First-principles data

1. CsCoO2 (#122): r2SCAN+U+rVV10 formation energy per atom -1.4 eV/atom
2. Mn2Mo3O8 (#156): r2SCAN meta-GGA net spin moment 0.0 μB/atom
3. RbBi2F7 (#35): HSE06 hybrid DFT calculated energy band gap 5.5 eV
4. inverse spinel FeGa2O4 (#74): r2SCAN+U calculated energy band gap 0.7 eV